Calculated properties

Q: What does r2SCAN give for Y2Ni2Ga7Ge in Amm2?
A: The elastic shear modulus is 52 GPa and the elastic modulus is 132 GPa.

Task: estimate the r2SCAN+U result for NiGeO2 in C2/m.
Answer: maximum on-site magnetic moment 1.67 μB, magnetic polarization J 0.00 T and magnetic energy difference ΔE = E_other − EFM (lowest-energy other order) -11 meV per magnetic atom

Q: What does diffusion Monte Carlo on cohesion (with LDA's fixed nodes, against r2SCAN) give for spinel MgSc2S4?
A: The change in cohesive energy on going from DFT to diffusion QMC is -0.09 eV/atom.

Q: What does r2SCAN+rVV10 give for the (010) surface of yttrium aluminum telluride (YAlTe3) in Ama2?
A: The valence band maximum below the vacuum level is 5.72 eV.

Q: What does derived from r2SCAN and from the RPA on formation and cohesion (on r2SCAN's orbitals) give for titanium sulfide (TiS2) in P-3m1?
A: The RPA formation energy minus that of the density functional is 0.097 eV/atom.

Task: estimate the r2SCAN+U result for Ni4(PO4)3 in I-42d (remark: the magnetic order is undecided).
Answer: maximum on-site magnetic moment 1.70 μB, magnetic polarization J 0.42 T, magnitude of the spin polarisation of the Fermi-level density of states 100 % and magnetic energy difference ΔE = E_other − EFM (lowest-energy other order) 2 meV per magnetic atom

Task: estimate the HSE06 result for NiAsO3 in P1.
Answer: magnetic moment per atom 0.00 μ_B/atom

Task: estimate the r2SCAN result for niobium iron phosphide (Nb4FeP) in I422.
Answer: incompressibility 193 GPa